Sn2GeTe2Se4, sheet
functional: HSE06+D3(BJ)
remark: doubtful: this k-mesh is coarse for a metal
work function: 5.2 eV

EuSrO₂ (P4/mmm)
functional: r²SCAN
net magnetization: 1.7 μB/atom

SiO₂(010) (Pna2₁), 14.2 Å thick layer
functional: GGA-PBE
calculated energy gap: 3.7 eV
experiment: bulk SiO2 (quartz, P3121): band gap = 9.3 eV (single crystal, 298 K, indirect)

ordered Sn₀.₂₅Si₀.₇₅(100) (P2/m), film thickness: 22.8 Å, termination: H
functional: GGA-PBEsol
VBM depth below vacuum: 4.3 eV

LiMnVO₄ (Cmcm)
functional: MS2
remark: not the ground state
largest atomic spin magnetic moment: 4.417 Bohr magnetons

rhombohedral BaTiO₃, substitutional nitrogen on the oxygen site (N_O), 4.76% N substitution
functional: PBE+U
net spin magnetic moment per cell: 1 Bohr magnetons
largest atomic spin magnetic moment: 0.730 Bohr magnetons

Na₂BaMgN₂O₈ (P3̄)
functional: MACE-MPA-0+D3(BJ) (machine-learned potential)
C44: 35.48 GPa
max. Γ phonon freq. (computed cell): 1035 cm-1
VRH Poisson's ratio: 0.274
polycrystalline longitudinal sound velocity: 5.555 km s⁻¹
isotropic aggregate VS: 3.101 km s⁻¹
Debye temperature derived from elastic moduli: 451.6 K

Cu2Al5 (P-1), (010) surface, 5.7 Å film
functional: GGA-PBE
work function: 4.2 eV

C14 ZrAl₂, neutral zirconium vacancy (V_Zr), periodic cell with 36 atoms
functional: LAK
N(E) within ~0.4 eV of EF: 0.320 states/eV per atom

zinc blende Si₀.₅Ge₀.₅(110) (F4̄3m), film thickness: 13.7 Å, termination: H
functional: LDA
VBM depth below vacuum: 4.6 eV

AgHF₂ (R3̄m), substitutional chlorine on the fluorine site (Cl_F), substitution level 1/16
functional: HSE06@PBE
calculated largest Eg near the Fermi energy: 3.482 eV
calculated E_gap (HOMO-LUMO): 3.482 eV

InGa₂N₃(010) (Imm2), 5.0 Å thick layer
functional: rev-vdW-DF2
VBM depth below vacuum: 6.0 eV